We ran PBEsol on HSE06 geometries on Ti on Si's site in Si2N2O (Cmc21) (charge -1, spin 1/2, about C1 symmetry) and found that its spin population summed over all N atoms is 0.09 electrons, its spin population summed over all O atoms is 0.02 electrons, its spin population summed over all Si atoms is 0.07 electrons and its spin population summed over all Ti atoms is 0.82 electrons.
When a full inhibitor layer of butylphosphonic acid (bound by BuPO3H2 → PC4H10O3* + H*) on NH₂/NH₃-terminated AlN(0001), with NH₂ on 3/4 and NH₃ on 1/4 of the topmost Al atoms (1.00 nm² cell, 4.0 molecules per nm²) is calculated with r2SCAN+rVV10 (remark: some protons have moved; the polar slab has an unscreened field; this layer may not form), the vdW surface coverage fraction is 0.98, the diameter of the largest gap in the layer is 0.9 Å and the mean height of the topmost atoms of the molecules above the surface is 8.2 Å.